Computed values

With TASK, we obtain for CaSn2Se3 [P-3m1] a computed E_gap of 1.02 eV.

With hybrid DFT (HSE06), we obtain for tetragonal AuCuGa4 [P4/mmm] a computed E_gap of 0.00 eV.